First-principles data

- V_O defect in amorphous Ga2O3, 180-atom cell, configuration 4, Fermi energy at the conduction band edge, ½O2 reference: HISS (remark: a learned potential made the glass; not checked against measurements; corrected for the glass's own relaxation; a lower path may be missing) lowest formation energy plus long-range migration barrier (charge +2) 6.20 eV
- H interstitial defect in amorphous InGaZnO4, cooling rate = 270 K/ps, 168-atom cell, configuration 6, Fermi energy at the conduction band edge, ½H2 reference: r2SCAN (remark: a learned potential made the glass; the activation energy is too high, to judge by measurements) lowest formation energy plus long-range migration barrier (charge +1) 0.00 eV
- interstitial H in amorphous In-Ga-Zn oxide (In:Ga:Zn = 1:1:2), 162-atom sample no. 4, Fermi level at the conduction band minimum, against ½H2: HISS (remark: a learned potential made the glass; the activation energy is too high, to judge by measurements) lowest formation energy plus long-range migration barrier (charge +1) 0.62 eV
- H interstitial in amorphous In-Ga-Zn-O (In:Ga:Zn = 1:2:1), 171-atom cell, configuration 4, Fermi energy at the conduction band edge, ½H2 reference: HSE06 (relaxed in HSE06) (remark: a learned potential made the glass; the activation energy is too high, to judge by measurements) lowest formation energy plus long-range migration barrier (charge +1) 0.41 eV
- oxygen vacancy in amorphous mixed In–Zn oxide, metal ratio In:Zn = 1:2, 156-atom cell, configuration 6, Fermi energy at the conduction band edge, ½O2 reference: HSE06 (remark: a learned potential made the glass; not checked against measurements; the highest saddle's energy is only estimated) lowest formation energy plus long-range migration barrier (charge +2) 3.42 eV
- oxygen vacancy in amorphous mixed In–Ga oxide, metal ratio In:Ga = 1:2, mean over samples, Fermi level at the conduction band minimum, against ½O2: HISS (remark: a learned potential made the glass; not checked against measurements) lowest formation energy plus long-range migration barrier (charge +2) 4.94 eV
- interstitial H in amorphous In-Ga-O with an In/Ga atomic ratio of 1/1, 180-atom cell, configuration 1, Fermi energy at the conduction band edge, ½H2 reference: HSE06 (relaxed in HSE06) (remark: a learned potential made the glass; the activation energy is too high, to judge by measurements; the highest saddle's energy is only estimated) lowest formation energy plus long-range migration barrier (charge +1) 0.31 eV
- an O vacancy in amorphous In-Zn oxide (In:Zn = 2:1), 168-atom sample no. 7, Fermi level at the conduction band minimum, against ½O2: HISS (remark: a learned potential made the glass; not checked against measurements; corrected for the glass's own relaxation) lowest formation energy plus long-range migration barrier (charge +2) 3.70 eV
- H interstitial in amorphous In-Ga-Zn-O (In:Ga:Zn = 10:1:1), mean over samples, Fermi level at the conduction band minimum, against ½H2: DD-PBE0 (remark: a learned potential made the glass; the activation energy is too high, to judge by measurements) lowest formation energy plus long-range migration barrier (charge +1) 0.12 eV
- interstitial H in amorphous In-Ga-Zn oxide (In:Ga:Zn = 1:4:1), 174-atom sample no. 8, Fermi level at the conduction band minimum, against ½H2: HSE06 (remark: a learned potential made the glass; the activation energy is too high, to judge by measurements) lowest formation energy plus long-range migration barrier (charge +1) 0.90 eV
- interstitial H in amorphous In-Zn-O with an In/Zn atomic ratio of 1/1, 162-atom cell, configuration 5, Fermi energy at the conduction band edge, ½H2 reference: HISS (remark: a learned potential made the glass; the activation energy is too high, to judge by measurements) lowest formation energy plus long-range migration barrier (charge +1) 0.19 eV
- interstitial H in amorphous In-Ga-Zn oxide (In:Ga:Zn = 2:3:1), 174-atom sample no. 4, Fermi level at the conduction band minimum, against ½H2: HISS (remark: a learned potential made the glass; the activation energy is too high, to judge by measurements) lowest formation energy plus long-range migration barrier (charge +1) 0.71 eV
- oxygen vacancy in amorphous In–Ga–Zn–O (In:Ga:Zn = 1:3:6), 154-atom cell, configuration 3, Fermi energy at the conduction band edge, ½O2 reference: r2SCAN (remark: a learned potential made the glass; not checked against measurements) lowest formation energy plus long-range migration barrier (charge +2) 4.28 eV
- oxygen vacancy in amorphous mixed Ga–Zn oxide, metal ratio Ga:Zn = 5:1, 174-atom cell, configuration 6, Fermi energy at the conduction band edge, ½O2 reference: DD-PBE0 (remark: a learned potential made the glass; not checked against measurements) lowest formation energy plus long-range migration barrier (charge +2) 6.65 eV
- oxygen vacancy in amorphous In–Ga–Zn–O (In:Ga:Zn = 4:1:1), mean over samples, Fermi level at the conduction band minimum, against ½O2: DD-PBE0 (remark: a learned potential made the glass; not checked against measurements) lowest formation energy plus long-range migration barrier (charge +2) 3.56 eV
- oxygen vacancy in amorphous mixed Ga–Zn oxide, metal ratio Ga:Zn = 1:2, 156-atom cell, configuration 7, Fermi energy at the conduction band edge, ½O2 reference: HSE06 (relaxed in HSE06) (remark: a learned potential made the glass; not checked against measurements; corrected for the glass's own relaxation) lowest formation energy plus long-range migration barrier (charge +2) 4.60 eV
- oxygen vacancy in amorphous In–Ga–Zn–O (In:Ga:Zn = 2:1:2), 161-atom cell, configuration 4, Fermi energy at the conduction band edge, ½O2 reference: HISS (remark: a learned potential made the glass; not checked against measurements; corrected for the glass's own relaxation) lowest formation energy plus long-range migration barrier (charge +2) 4.19 eV
- interstitial H in amorphous In-Ga-O with an In/Ga atomic ratio of 2/1, 180-atom cell, configuration 7, Fermi energy at the conduction band edge, ½H2 reference: HSE06 (remark: a learned potential made the glass; the activation energy is too high, to judge by measurements) lowest formation energy plus long-range migration barrier (charge +1) -0.01 eV
- interstitial H in amorphous Ga-Zn-O with an Ga/Zn atomic ratio of 1/5, mean over samples, Fermi level at the conduction band minimum, against ½H2: HISS (remark: a learned potential made the glass; the activation energy is too high, to judge by measurements) lowest formation energy plus long-range migration barrier (charge +1) 0.83 eV
- H interstitial in amorphous In-Ga-Zn-O (In:Ga:Zn = 2:1:3), 162-atom cell, configuration 3, Fermi energy at the conduction band edge, ½H2 reference: r2SCAN (remark: a learned potential made the glass; the activation energy is too high, to judge by measurements) lowest formation energy plus long-range migration barrier (charge +1) 0.02 eV
- oxygen vacancy in amorphous In–Ga–Zn–O (In:Ga:Zn = 3:1:2), 168-atom cell, configuration 7, Fermi energy at the conduction band edge, ½O2 reference: HSE06 (remark: a learned potential made the glass; not checked against measurements) lowest formation energy plus long-range migration barrier (charge +2) 3.03 eV